Simulation summary

Formula & Case & Functional & Remark & Result \\
\hline
substitutional Mg on one Si site 0.4 Å below the Si-terminated TaSi2(10-12) surface & - & RPBE on rescaled rev-vdW-DF2 geometries & the same calculation in rev-vdW-DF2 missed its lab check on pure metals & reaction energy ΔE for host + Mg(s) → Mg-substituted host + Si(s) 0.52 eV; segregation energy ΔE_seg referenced to a like site 4.2 Å beneath the surface (negative values favour this site) -1.05 eV \\
Si in place of one Ti atom 2.8 Å below the Si/Ti-terminated C54-TiSi2(131) surface & axes a < b < c, Si relaxes off the site & BEEF-vdW on rescaled rev-vdW-DF2 geometries & the same calculation in rev-vdW-DF2 missed its lab check on pure metals; metastable, as a structure with a displaced host atom lies lower & reaction energy ΔE for host + Si(s) → Si-substituted host + Ti(s) 3.74 eV; segregation energy ΔE_seg referenced to a like site 4.6 Å beneath the surface (negative values favour this site) -0.11 eV \\
substitutional Ag on one Si site 3.1 Å below the Si-terminated PtSi(011) surface & axes b < a < c & r2SCAN+rVV10 on rescaled rev-vdW-DF2 geometries & the same calculation in rev-vdW-DF2 missed its lab check on pure metals & reaction energy ΔE for host + Ag(s) → Ag-substituted host + Si(s) 1.35 eV; segregation energy ΔE_seg referenced to a like site 5.1 Å beneath the surface (negative values favour this site) 0.15 eV \\
Si in place of one Ru atom 2.2 Å below the Ru/Si-terminated CsCl-type RuSi(110) surface & - & RPBE on rescaled rev-vdW-DF2 geometries & the same calculation in rev-vdW-DF2 missed its lab check on pure metals; metastable, as a structure with a displaced host atom lies lower & reaction energy ΔE for host + Si(s) → Si-substituted host + Ru(s) 2.48 eV; segregation energy ΔE_seg referenced to a like site 4.2 Å beneath the surface (negative values favour this site) -0.87 eV \\
Cu substituting for one Ir atom at a depth of 0.6 Å in Si-terminated IrSi(011) & axes b < a < c & rev-vdW-DF2 & this method missed its lab check on pure metals & reaction energy ΔE for host + Cu(s) → Cu-substituted host + Ir(s) 0.53 eV; segregation energy ΔE_seg referenced to a like site 3.5 Å beneath the surface (negative values favour this site) -0.13 eV \\
Ni/Si-terminated NiSi(010) with one Ni atom 3.3 Å below the surface replaced by As & axes b < a < c & r2SCAN+rVV10 on rescaled rev-vdW-DF2 geometries & the same calculation in rev-vdW-DF2 missed its lab check on pure metals & substitution energy ΔE_sub (As source: AsH3 gas minus 3/2 H2, Ni sink: bulk ferromagnetic Ni) 3.00 eV; segregation energy ΔE_seg referenced to a like site 5.0 Å beneath the surface (negative values favour this site) -0.16 eV \\
substitutional I on one Si site 4.1 Å below the Si-terminated NbSi2(10-12) surface & - & rev-vdW-DF2 & this method missed its lab check on pure metals & substitution energy of I for Si (I referenced to gas-phase HI minus ½ H2, Si to solid Si) 2.90 eV \\
As in place of one Nb atom 2.2 Å below the Nb(110) surface & - & r2SCAN+rVV10 on rescaled rev-vdW-DF2 geometries & the same calculation in rev-vdW-DF2 missed its lab check on pure metals & substitutional impurity formation energy (μ_As set by gaseous AsH3 minus 3/2 H2, μ_Nb by bulk solid Nb) -1.43 eV; segregation energy ΔE_seg referenced to a like site 4.6 Å beneath the surface (negative values favour this site) 0.54 eV \\
Cl in place of one Ti atom 4.5 Å below the Ti(0001) surface & Cl relaxes off the site & BEEF-vdW on rescaled rev-vdW-DF2 geometries & the same calculation in rev-vdW-DF2 missed its lab check on pure metals; magnetic, but relaxed without spin; a whole plane shifted sideways, so it may depend on the slab's size & substitution energy of Cl for Ti (Cl referenced to gas-phase HCl minus ½ H2, Ti to solid Ti) 1.22 eV \\
(110) face of tungsten with one gallium atom incorporated substitutionally in its first atomic layer & - & RPBE on rescaled rev-vdW-DF2 geometries & the same calculation in rev-vdW-DF2 missed its lab check on pure metals & substitutional impurity formation energy (μ_Ga set by gaseous GaH3 minus 3/2 H2, μ_W by bulk solid W) -2.06 eV; segregation energy ΔE_seg referenced to a like site 4.4 Å beneath the surface (negative values favour this site) -1.68 eV \\
single Pt-for-Si substitution in the top atomic layer of the Si-terminated (112) facet of tetragonal-phase WSi2 & - & RPBE on rescaled rev-vdW-DF2 geometries & the same calculation in rev-vdW-DF2 missed its lab check on pure metals; metastable, as the impurity lies lower away from the site & reaction energy ΔE for host + Pt(s) → Pt-substituted host + Si(s) 0.12 eV; segregation energy ΔE_seg referenced to a like site 4.4 Å beneath the surface (negative values favour this site) -1.73 eV \\
substitutional Mg impurity at a lattice site 4.5 Å beneath the (111) surface of Pd & - & rev-vdW-DF2 & this method missed its lab check on pure metals & reaction energy ΔE for host + Mg(s) → Mg-substituted host + Pd(s) -2.17 eV \\
Zr-for-W substitution in amorphous WN & mean over sites & r2SCAN meta-GGA & not checked against measurements; a learned potential made the glass & substitution energy relative to bulk Zr and bulk W -2.71 eV \\
Sb in place of one Rh atom 2.2 Å below the Rh(111) surface & - & rev-vdW-DF2 & this method missed its lab check on pure metals & substitutional impurity formation energy (μ_Sb set by gaseous SbH3 minus 3/2 H2, μ_Rh by bulk solid Rh) -1.91 eV; segregation energy ΔE_seg referenced to a like site 4.3 Å beneath the surface (negative values favour this site) -0.22 eV \\
Al/Co-terminated CoAl(110) with one Al atom 2.1 Å below the surface replaced by B & - & r2SCAN+rVV10 on rescaled rev-vdW-DF2 geometries & the same calculation in rev-vdW-DF2 missed its lab check on pure metals; the slab may have a lower magnetic state & substitutional impurity formation energy (μ_B set by gaseous BH3 minus 3/2 H2, μ_Al by bulk solid Al) 0.62 eV; segregation energy ΔE_seg referenced to a like site 4.1 Å beneath the surface (negative values favour this site) -0.46 eV \\
Ge substituting for one Si atom at a depth of 1.4 Å in Si-terminated RhSi(011) (MnP structure) & axes b < a < c & RPBE on rescaled rev-vdW-DF2 geometries & the same calculation in rev-vdW-DF2 missed its lab check on pure metals & reaction energy ΔE for host + Ge(s) → Ge-substituted host + Si(s) 0.65 eV; segregation energy ΔE_seg referenced to a like site 4.2 Å beneath the surface (negative values favour this site) -0.03 eV \\
Mo-for-Ru substitution in amorphous Ru37Ta37N26 & mean over sites & RPBE on r2SCAN geometries & not checked against measurements; a learned potential made the glass; only 2 sites gave a value & substitution energy relative to bulk Mo and bulk Ru 0.41 eV \\
Ga in place of one Al atom in the top plane of the Al-terminated RuAl(100) surface & - & RPBE on rescaled rev-vdW-DF2 geometries & the same calculation in rev-vdW-DF2 missed its lab check on pure metals & substitutional impurity formation energy (μ_Ga set by gaseous GaH3 minus 3/2 H2, μ_Al by bulk solid Al) -0.81 eV; segregation energy ΔE_seg referenced to a like site 5.8 Å beneath the surface (negative values favour this site) -0.42 eV \\
one Mo atom filling a single Si vacancy in the top atomic layer of the Si-terminated (021) facet of ZrSi2 & axes c < a < b & RPBE on rescaled rev-vdW-DF2 geometries & the same calculation in rev-vdW-DF2 missed its lab check on pure metals & reaction energy ΔE for host + Mo(s) → Mo-substituted host + Si(s) 2.58 eV; segregation energy ΔE_seg referenced to a like site 5.6 Å beneath the surface (negative values favour this site) 0.64 eV \\
C in place of one Sc atom in the top plane of the Sc-terminated ScSi(010) surface & axes c < a < b, C relaxes off the site & BEEF-vdW on rescaled rev-vdW-DF2 geometries & the same calculation in rev-vdW-DF2 missed its lab check on pure metals & E_sub (C from CH4(g) − 2 H2(g), Sc to Sc(s)) 4.62 eV \\
Cu substituted for one Mo atom 0.1 Å beneath the Mo/Si-terminated tetragonal MoSi2(110) surface & - & rev-vdW-DF2 & this method missed its lab check on pure metals & reaction energy ΔE for host + Cu(s) → Cu-substituted host + Mo(s) 0.37 eV; segregation energy ΔE_seg referenced to a like site 4.6 Å beneath the surface (negative values favour this site) -2.73 eV \\
Co/Si-terminated CoSi(100) with one Co atom 4.3 Å below the surface replaced by O & O relaxes off the site & r2SCAN+rVV10 on rescaled rev-vdW-DF2 geometries & the same calculation in rev-vdW-DF2 missed its lab check on pure metals; the slab may have a lower magnetic state; the clean slab may be magnetic & formation energy of substitutional O from gaseous H2O, yielding H2 gas and ferromagnetic bulk Co 3.00 eV \\
Al/Rh-terminated RhAl(110) with one Al atom 4.3 Å below the surface replaced by C & C relaxes off the site & r2SCAN+rVV10 on rescaled rev-vdW-DF2 geometries & the same calculation in rev-vdW-DF2 missed its lab check on pure metals & E_sub (C from CH4(g) − 2 H2(g), Al to Al(s)) 6.87 eV \\
substitutional Sb on one Al site 4.0 Å below the Al-terminated Al3Ta(110) surface & - & rev-vdW-DF2 & this method missed its lab check on pure metals & substitutional impurity formation energy (μ_Sb set by gaseous SbH3 minus 3/2 H2, μ_Al by bulk solid Al) 0.43 eV \\